DFT results

1. PtNiSi2 (Pmn21), (010) surface, 16.2 Å film: DFT (PBEsol) (remark: doubtful: it includes the strain energy of another functional's geometry) surface energy 2.07 J/m2
2. MoAs (P63/mmc), (11-20) surface, 5.0 Å film: MACE-MPA-0 (machine-learned potential) surface energy 1.35 J/m2
3. IrCoCdSi (P4mm), (110) surface, 6.0 Å film: DFT-LDA (remark: doubtful) surface energy 2.23 J/m2
4. (11-20)-oriented TiTaRu4Al2 surface (R-3m), film thickness 6.4 Å: r2SCAN meta-GGA (remark: doubtful: it includes the strain energy of another functional's geometry) surface energy 2.74 J/m2
5. (10-11)-oriented IrPd surface (R-3m), film thickness 7.1 Å: DFT (PBE) surface energy 1.91 J/m2
6. (11-20)-oriented AlB2-type yttrium diboride surface, film thickness 6.5 Å: DFT (PBEsol) surface energy 2.33 J/m2
7. (110)-oriented thortveitite-type indium germanate surface, film thickness 5.3 Å: PET-OMat-S (machine-learned potential) surface energy 0.83 J/m2
8. (11-20)-oriented PdPtTe2 surface (R3m), film thickness 8.0 Å: DFT (PBEsol) surface energy 0.80 J/m2
9. zinc (Zn) (Fm-3m), (001) surface plane, film thickness 7.7 Å: DFT (PBEsol) surface energy 1.07 J/m2 [experimental value: Zn (P63/mmc): mean surface energy = 0.83 J/m² (solid at melting point)]
10. Ru2NiSi6 (Immm), (100) surface, 7.7 Å film: DFT (PBE) surface energy 1.25 J/m2
11. (010)-oriented W3GeSi5 surface (Fmm2), film thickness 20.7 Å: PW91 (remark: doubtful: it includes the strain energy of another functional's geometry) surface energy 2.24 J/m2
12. (11-20)-oriented Si3CGe2 surface (P3m1), film thickness 3.6 Å: DFT (PBEsol) surface energy 0.60 J/m2
13. Rb4HCl3 (P4/mmm), (110) surface, 6.5 Å film: DFT (PBE) (remark: doubtful: it includes the strain energy of another functional's geometry) surface energy 0.09 J/m2
14. tetragonal SiS2 (I-42d), (110) surface, 13.6 Å film: r2SCAN meta-GGA surface energy 0.67 J/m2
15. (010)-oriented Ga2Al3 surface (C2/m), film thickness 8.8 Å: SevenNet-l3i5 (machine-learned potential) surface energy 0.52 J/m2
16. (010)-oriented Al3NPSb surface (Cm), film thickness 7.3 Å: MACE-MPA-0 (machine-learned potential) surface energy 0.54 J/m2